Within HSE06 on r²SCAN+rVV10 geometries, ZrO₂ in the tetragonal P42/nmc phase (+2% biaxial strain relative to the polar phase's (011) plane, lowest-energy orientation for this phase) (remark: not checked against measurements) is found to have a HOMO offset relative to the polar Pca2_1 film, with levels aligned at the anions of -0.06 eV and a lowest unoccupied level relative to that of the polar Pca21 film, aligned at the anions of 0.21 eV.

Within HSE06 on r²SCAN+rVV10 geometries, P42/nmc tetragonal HfO₂, Y on 12.5% of cation sites, compensating O vacancies on 3.12% of O sites (epitaxially strained to the (111) plane of the polar phase at 0% biaxial strain, in its own lowest-energy orientation, single Hf₂₈Y₄O₆₂ SQS) (remark: not checked against measurements; the tetragonal cell is distorted, and is tetragonal only on average) is found to have a HOMO offset relative to the polar Pca2_1 film, with levels aligned at the anions of -0.02 eV and a lowest unoccupied level relative to that of the polar Pca21 film, aligned at the anions of 0.60 eV.

polar orthorhombic (Pca21) Hf0.5Zr0.5O2 with N on 3.12% of the anion sites and compensating vacancies on 1.56% of the O sites (clamped to the polar phase's (001) plane at 0% biaxial strain, in its own lowest orientation, one quasi-random Hf16Zr16O61N2 cell) was studied in HSE06 on r²SCAN+rVV10 geometries (remark: not checked against measurements), where its HOMO offset relative to the polar Pca2_1 film, with levels aligned at the anions equals 0.00 eV and its lowest unoccupied level relative to that of the polar Pca21 film, aligned at the anions equals 0.00 eV.

P42/nmc tetragonal Hf₀.₅Zr₀.₅O₂, Mg on 6.25% of cation sites, compensating O vacancies on 3.12% of O sites (epitaxially strained to the (001) plane of the polar phase at +2% biaxial strain, in its own lowest-energy orientation, single Hf₁₅Zr₁₅Mg₂O₆₂ SQS) was studied in HSE06 on r²SCAN+rVV10 geometries (remark: not checked against measurements; the tetragonal cell is distorted, and is tetragonal only on average), where its HOMO offset relative to the polar Pca2_1 film, with levels aligned at the anions equals -0.09 eV and its lowest unoccupied level relative to that of the polar Pca21 film, aligned at the anions equals 0.34 eV.

Within HSE06 on r²SCAN+rVV10 geometries, Sr-doped antipolar orthorhombic Pbca Hf₀.₅Zr₀.₅O₂ with 3.12% Sr on the cation sites and 1.56% charge-compensating O vacancies on the O sites (epitaxially strained to the (111) plane of the polar phase at -2% biaxial strain, in its own lowest-energy orientation, single Zr₁₆Hf₁₅SrO₆₃ SQS) (remark: not checked against measurements) is found to have a HOMO offset relative to the polar Pca2_1 film, with levels aligned at the anions of -0.13 eV and a lowest unoccupied level relative to that of the polar Pca21 film, aligned at the anions of 0.32 eV.

polar orthorhombic (Pca21) Hf0.5Zr0.5O2 with Be on 3.12% of the cation sites and compensating vacancies on 1.56% of the O sites (clamped to the polar phase's (001) plane at -2% biaxial strain, in its own lowest orientation, one quasi-random Zr16Hf15BeO63 cell) was studied in HSE06 on r²SCAN+rVV10 geometries (remark: not checked against measurements), where its HOMO offset relative to the polar Pca2_1 film, with levels aligned at the anions equals -0.03 eV and its lowest unoccupied level relative to that of the polar Pca21 film, aligned at the anions equals -0.05 eV.

Within HSE06 on r²SCAN+rVV10 geometries, polar orthorhombic (Pca21) HfO₂ with Y on 6.25% of the cation sites and compensating vacancies on 1.56% of the O sites (epitaxially strained to the (111) plane of the polar phase at -1% biaxial strain, in its own lowest-energy orientation, single Hf₃₀Y₂O₆₃ SQS) (remark: not checked against measurements) is found to have a HOMO offset relative to the polar Pca2_1 film, with levels aligned at the anions of 0.00 eV and a lowest unoccupied level relative to that of the polar Pca21 film, aligned at the anions of 0.00 eV.

P21/c-phase Hf₀.₅Zr₀.₅O₂ with an uncompensated oxygen-vacancy concentration of 1.56% of oxygen sites (epitaxially strained to the (111) plane of the polar phase at -2% biaxial strain, in its own lowest-energy orientation, single Hf₁₆Zr₁₆O₆₃ SQS) was studied in HSE06 on r²SCAN+rVV10 geometries (remark: not checked against measurements; the monoclinic phase is strongly distorted), where its HOMO offset relative to the polar Pca2_1 film, with levels aligned at the anions equals 0.05 eV and its lowest unoccupied level relative to that of the polar Pca21 film, aligned at the anions equals 0.08 eV.

Hf₀.₅Zr₀.₅O₂:Sn (6.25 cat%) in the monoclinic P21/c phase (epitaxially strained to the (111) plane of the polar phase at 0% biaxial strain, in its own lowest-energy orientation, single Hf₁₅Zr₁₅Sn₂O₆₄ SQS) was studied in HSE06 on r²SCAN+rVV10 geometries (remark: not checked against measurements; the monoclinic phase is strongly distorted), where its HOMO offset relative to the polar Pca2_1 film, with levels aligned at the anions equals -0.16 eV and its lowest unoccupied level relative to that of the polar Pca21 film, aligned at the anions equals 0.08 eV.